Calculated properties

Ge (Fd-3m), ordered alloy with P on 1 of 16 Ge sites, neutral Ge15P cell of symmetry R3m, in tension along [111], other stresses relaxed
functional: RPBE
remark: not checked against measurements; earlier instabilities weren't tested
ideal tensile strength (first peak of the true stress): 9.29 GPa
engineering tensile strain at the peak stress: 16.3 %
change in the ideal tensile strength from the pure host's: -14.8 %

InGaZnO$_{4}$ quenched into the amorphous state at 3 K ps⁻¹, O atom (bonded to 2 In and 1 Ga; 2.50 Å from the defect) at an O vacancy holding one H (charge -1; as H on metal; the missing O was bonded to 2 In and 2 Zn; nearest metals In at 1.7 Å, Zn at 1.9 Å, In at 2.1 Å, Zn at 2.4 Å and Ga at 3.4 Å)
functional: LAK on r2SCAN geometries
remark: such values missed their lab check; a learned potential made the glass; it may ionize in a larger cell; metals trap two of the electrons, and in HSE06 such forms are almost never as stable as charge +1
quadrupole coupling C_Q of ¹⁷O: 5.14 MHz

C-type Y$_{2}$O$_{3}$, complex of a N-on-O substitution and a Ge-on-Y substitution, charge +1, spin 1/2, on the Y site with 6 O at a mean 2.28 Å, about C1 symmetry, nucleus: O with 4 Y at 2.22 to 2.36 Å, 3.16 Å from the atom with the most spin
functional: HSE06 hybrid DFT
principal ¹⁷O hyperfine value (smallest in size): -2.32 MHz
principal ¹⁷O hyperfine value (middle in size): -2.36 MHz
principal ¹⁷O hyperfine value (largest in size): -11.6 MHz
core-polarization part of the isotropic ¹⁷O hyperfine coupling: 2.44 MHz

A-type La$_{2}$O$_{3}$, complex of H in an interstitial position and an Al-on-La substitution, charge +1, C1 but nearly Cs symmetry, local vibrational mode: the 3rd highest of 7, shared by the defect's Al and H
functional: r2SCAN meta-GGA
remark: its lab check passed, but had no case like this
isotope shift of the harmonic wavenumber (D in place of the defect's H): -17.2 cm-1
harmonic H/D wavenumber ratio (D in place of the defect's H): 1.025
isotope shift of the harmonic wavenumber (¹⁸O in place of ¹⁶O at an O 1.79 Å from the defect's Al): -5.9 cm-1

alpha-Al$_{2}$O$_{3}$, complex of an Y-on-Al substitution and a C-on-Al substitution, charge 0, spin 1/2, about C1 symmetry, nucleus: O with 1 C at 1.38 Å and 3 Al at 1.95 to 2.18 Å, 1.38 Å from the atom with the most spin
functional: HSE06 hybrid DFT
principal ¹⁷O hyperfine value (smallest in size): 0.75 MHz
principal ¹⁷O hyperfine value (middle in size): -1.90 MHz
principal ¹⁷O hyperfine value (largest in size): -40.8 MHz
core-polarization part of the isotropic ¹⁷O hyperfine coupling: 8.11 MHz

m-HfO$_{2}$, complex of a W-on-Hf substitution and a Mg-on-Hf substitution, charge -2, spin 1, about C1 symmetry, nucleus: Hf with 7 O at 2.04 to 2.24 Å, 3.42 Å from the atom with the most spin
functional: PBEsol on HSE06 geometries
net spin on the atom (in its Voronoi cell): 0.008 electrons

InAlP$_{2}$ (P-4m2) with 3.12% of the P sites occupied by Si (6.8×10²⁰ cm⁻³), ordered alloy, neutral dopants in a periodic supercell, undoped r2SCAN lattice parameters, without SOC
functional: LAK on r2SCAN geometries
remark: not checked against measurements
magnetic moment per dopant: 1 μB
magnetic moment on Si: 0.15 μB
magnetic moment on Si's neighbors: 0.14 μB

amorphous Ga-Zn-O with Ga:Zn = 2:1, Ga atom (bonded to 4 O; 3.36 Å from the defect) at an O vacancy holding one H (charge +1; as H on metal; the missing O was bonded to 3 Ga; nearest metals Ga at 1.8 Å, Ga at 1.9 Å, Ga at 2.8 Å, Ga at 3.5 Å and Ga at 3.7 Å)
functional: LAK on r2SCAN geometries
remark: such values missed their lab check; a learned potential made the glass; includes a lasting rearrangement of the glass
quadrupole coupling C_Q of ⁷¹Ga: 14.4 MHz

wet hydrolysis step breaking the Si–C bond of SiF$_{3}$–CH$_{2}$F, a low-k film cluster model with or without prior plasma exposure, associative route in pure H₂O, 3 explicit waters in addition to the reactants
functional: DLPNO-CCSD(T)/CBS//B3LYP-D4 plus ωB97M-V/SMD solvation
remark: this method missed its lab check; the change with temperature is unreliable
log10 of the Eyring rate per bond in s⁻¹ (80 °C, in pure water): -10.0
log10 of the Eyring rate per bond in s⁻¹ (160 °C, in pure water): -7.3

SiF$_{3}$ adsorbed on Si-terminated TaSi$_{2}$(10-12) precovered with 3.9 Cl per nm², A = 1.53 nm²
functional: optB88-vdW//rev-vdW-DF2
remark: the same calculation in rev-vdW-DF2 missed its lab check on clean surfaces
formation energy (against HF(g), SiH4(g) and H2(g)): -4.58 eV
change in adsorption energy from the clean surface (positive if weaker): 0.04 eV

amorphous indium gallium zinc oxide with an atomic ratio of In:Ga:Zn = 3:1:2, metal with a share of the trapped electrons at an O vacancy (charge 0)
functional: LAK on r2SCAN geometries
remark: such values missed their lab check, which had only other elements; a learned potential made the glass; some sites may ionize in a larger cell; some sites include a lasting rearrangement of the glass
size of the quadrupole coupling C_Q of ¹¹⁵In (mean over the 11 sites where it's bonded to 5 O): 192 MHz

Mo (Im-3m), ordered alloy with Ag on 1 of 16 Mo sites, neutral Mo15Ag cell of symmetry Pm-3m, in tension along [100], other stresses relaxed
functional: r2SCAN meta-GGA
strain energy (at 12.5% tensile strain): 175.3 meV/atom
strain energy (at 13.8% tensile strain): 201.1 meV/atom
strain energy (at 15% tensile strain): 226.0 meV/atom

gaseous Mg(SiMe3)2, name: bis(trimethylsilyl)magnesium
functional: ωB97X-D3(BJ)
Hirshfeld charge on the Mg atom: 0.44 e
Hirshfeld charge on each trimethylsilyl ligand: -0.22 e

gaseous LiCp, name: (cyclopentadienyl)lithium
functional: binary-encounter-Bethe (BEB) theory on G0W0 levels//ωB97X-D3(BJ)
remark: not checked against measurements
electron energy at the peak of the ionization cross section: 66 eV

a single Hf adatom on monolayer 1T-HfS2
functional: HSE06//r2SCAN+rVV10
remark: the same calculation in r2SCAN+rVV10 missed its lab check on barriers; the program warned about an electronic state; assumes that the spin changes freely along the path
hopping diffusion barrier in the easiest direction: 0.826 eV

2H-AlN, complex of a Ge-on-Al substitution and a Be-on-Al substitution, charge -1, spin 1/2, about Cs symmetry, nucleus: Be with 4 N at 1.79 to 1.84 Å, part of the defect, 3.15 Å from the atom with the most spin
functional: HSE06 hybrid DFT
remark: this charge is never the stable one
principal ⁹Be hyperfine value (smallest in size): -2.28 MHz
principal ⁹Be hyperfine value (middle in size): -2.36 MHz
principal ⁹Be hyperfine value (largest in size): -3.74 MHz

gas-phase ion-pair formation e⁻ + SnCl2(NEtMe) → SnCl(NEtMe)⁺ + Cl⁻ + e⁻
functional: CCSD(T)//ωB97X-D3(BJ)
remark: not checked against measurements
thermochemical threshold energy at 0 K: 6.50 eV

a shorted capacitor of polar (Pca21) HfO2 (001) between RuAl(110) electrodes, 8 cation planes thick, CsCl-type RuAl strained to fit the film, abrupt single-domain model, polarization counted from cubic fluorite, polarized from bottom to top, with one O moved from the film's outermost layer into the electrode at the top interface, one per 79 Å², neutral cell, planes counted from the interface that the polarization points away from
functional: r2SCAN+rVV10
remark: not checked against measurements
defect-induced band shift relative to the Fermi level in cation plane 7: -0.29 eV
defect-induced band shift relative to the Fermi level in cation plane 8: -0.23 eV

O₂Si≡Si• centre near the SiO$_{2}$/Si(110) interface, 1.4 Å into the amorphous SiO2 from interface 1, total charge 0, reaction: among the atoms of Si• + H2S, a step that breaks S-H and forms Si-H
functional: r2SCAN+rVV10
remark: one path at one site in one model; the reactants have a lower arrangement; not checked against measurements
energy of the initial state relative to the neutral dangling bond alone and H2S in the gas: 0.25 eV

amorphous Ga-Zn-O with Ga:Zn = 5:1, O atom (bonded to 2 Ga and 1 Zn; 3.88 Å from the defect) at interstitial H (charge -1; as a hydroxyl; nearest metals Ga at 2.3 Å, Ga at 2.4 Å, Ga at 2.6 Å, Zn at 2.7 Å and Ga at 3.1 Å)
functional: LAK on r2SCAN geometries
remark: such values missed their lab check; a learned potential made the glass; metals trap two of the electrons
quadrupole coupling C_Q of ¹⁷O: 5.45 MHz

SiCl4 adsorbed on Si-terminated tetragonal MoSi2(112) precovered with 2.4 (CH3)3CN per nm², 1.65 nm² cell
functional: r2SCAN+rVV10//rev-vdW-DF2
remark: the same calculation in rev-vdW-DF2 missed its lab check on clean surfaces
adsorption energy (negative if bound): -0.41 eV

Zr(NMe2)4 adsorbed on bare MgO(100), molecular adsorbate, areal density 0.71 nm⁻²
functional: ωB97M-V//r2SCAN+rVV10
remark: not checked against measurements
adsorption energy (negative if bound): -2.06 eV

In dangling bond (backed by two P and one O) with Si in place of the In near the interface of Al2O3 on In-terminated InP(001), 0.4 Å beneath interface 1 in InP, upper cation-terminated (001) InP–Al$_{2}$O$_{3}$ interface
functional: HSE06 hybrid DFT
remark: one site in one model; this method missed its lab check
isotropic Si-29 hyperfine coupling of the atom with the most spin (charge state +1): -726.3 MHz

R3m InGaZnO$_{4}$ with 11.1% of the In atoms replaced by Ce (1.4×10²¹ cm⁻³), Ga/Zn layer-ordered crystal, periodic neutral dopants, pristine r2SCAN cell, no SOC
functional: LAK on r2SCAN geometries
remark: not checked against measurements; dopant states pin the Fermi level, so the carrier count is an estimate
Fermi level above the conduction band edge (undoped host with as many electrons in rigid bands): 0.702 eV
density of states at the Fermi level (undoped host with as many electrons in rigid bands): 1.1e+21 per eV per cm³

an adatom of C on free-standing monolayer 2H-MoS2
functional: HSE06 hybrid DFT
remark: at one charge the adatom has sunk in, nearly as a split interstitial; the same atoms are lower as another defect; such values missed their lab check
transition level above valence band (+1/0): 0.78 eV
transition level below conduction band (+1/0): 1.44 eV
transition level relative to the vacuum level (+1/0): -5.60 eV

near-interface V_Al, SiO$_{2}$ on the polar faces of Al$_{0.25}$Ga$_{0.75}$N, interface 1, metal-polar (0001) surface of Al$_{0.25}$Ga$_{0.75}$N adjoining SiO$_{2}$: site 3.1 Å within Al$_{0.25}$Ga$_{0.75}$N, bonded to 4 N
functional: HSE06 hybrid DFT
remark: one site in one model; shallow levels aren't counted; the defect moves or rebonds away from this site; includes a wider rearrangement of the stack
stable charge with the Fermi level at the VBM of Al0.25Ga0.75N: 4 e
stable charge with the Fermi level at the CBM of Al0.25Ga0.75N: -3 e

hydroxylated α-cristobalite SiO$_{2}$(101) (single silanols, 4.9 OH/nm²), reaction Si-O-H* + Sn(NMe2)4 → Si-O-Sn(NMe2)3* + HNMe2 (next cycle's ligand exchange; following O-H* + SiCl4 → O-SiCl3* + HCl and then O-SiCl3* + H2O → O-SiCl2(OH)* + HCl and then O-SiCl2(OH)* + H2O → O-SiCl(OH)2* + HCl and then O-SiCl(OH)2* + H2O → O-Si(OH)3* + HCl; the grafted Si is bonded to one O of the surface), simulation cell of area 1.63 nm²
functional: HSE06-D3(BJ)//r2SCAN+rVV10
computed gap of the thin slab with its surface states (before the step): 7.65 eV
highest occupied level of the slab (before the step, relative to vacuum): -8.90 eV
lowest unoccupied level of the slab (before the step, relative to vacuum): -1.25 eV
computed gap of the thin slab with its surface states (at the transition state): 4.54 eV
computed gap of the thin slab with its surface states (after the step, with any gaseous product gone): 4.64 eV
highest occupied level of the slab (after the step, with any gaseous product gone, relative to vacuum): -5.96 eV

Hf on Mo's site near the interface of amorphous HfO2 on monolayer MoS2, 3.0 Å into the monolayer MoS2 from interface 2, at a site bonded to 6 S
functional: HSE06+D3(BJ)
remark: one site in one model; a broken-symmetry spin state
vertical level above valence band of monolayer MoS2 (charge +1 to 0): 0.30 eV
relaxation energy after the vertical transition (charge +1 to 0): 0.15 eV
vertical level above valence band of monolayer MoS2 (charge 0 to +1): -0.05 eV
relaxation energy after the vertical transition (charge 0 to +1): 0.20 eV
mass-weighted displacement ΔQ between the charge states (+1/0): 1.1 amu^½ Å

gas-phase ion-pair formation e⁻ + VCl3(NHMe) → VCl2(NHMe)⁺ + Cl⁻ + e⁻
functional: CCSD(T)//ωB97X-D3(BJ)
remark: not checked against measurements; some of this molecule's thresholds have a large triples correction; spin-contaminated
thermochemical threshold energy at 0 K: 8.21 eV

clean Al(111), O atom (bonded to C and Si; O-C 1.47 Å, O-Si 1.66 Å) of intact adsorbed Si(OEt)4, at a coverage of 0.91/nm²
functional: r2SCAN ΔSCF on r2SCAN+rVV10 geometries
remark: not checked against measurements; the hole is probably overscreened in this small cell
core-level O 1s binding-energy shift (relative to O bonded to C and Si in gaseous Si(OEt)4, after adding the adsorbate-free surface's work function): 0.10 eV
final-state (screening) part of the O 1s shift (relative to O bonded to C and Si in gaseous Si(OEt)4, after adding the adsorbate-free surface's work function): -2.31 eV

amorphous SiO2 with one OH group to six Si (modelled as Si36O75H6), reaction Si-OH + HBr → Si-Br + H2O of one molecule with one Si-OH bond, at one 1.61 Å bond picked as typical, with the attacked Si bonded to 4 O, and the leaving O to 1 H and 1 Si at an angle of 121° to the bond
functional: rev-vdW-DF2 on r2SCAN+rVV10 geometries
remark: barely checked against measurements; the glass is a bond-switching model; probably about 0.2 eV too low, to judge by coupled cluster on molecules; the highest of 2 saddles; a higher saddle may lie on the way
activation barrier (from the molecule's lowest state beside the bond): 1.39 eV

gaseous MoCl4(OMe), name: tetrachloro(methoxo)molybdenum
functional: G0W0@ωB97X-D3(BJ)//ωB97X-D3(BJ)
remark: not checked against measurements
binding energy of occupied level 19 (counted from the highest, with levels of like energy grouped): 25.0 eV
binding energy of occupied level 20 (counted from the highest, with levels of like energy grouped): 32.4 eV